fluorinated monoclinic ZrO2(-111), with 18.0 F per nm², reaction Zr(HCOO)2* + F* + HCOOH(g) → Zr(HCOO)3* + HF(g) at a top Zr atom (originally bonded to 6 F; already out on the surface, 6.4 Å from its lattice site), in a rebuilt form of the surface, 1.33 nm² cell by rev-vdW-DF2//r²SCAN+rVV10 (remark: not checked against measurements; includes a rearrangement of the surface; the surface has many rebuilt forms, and lower ones may exist; the surface is metastable, as it has a lower form) → ligand-uptake reaction energy 0.11 eV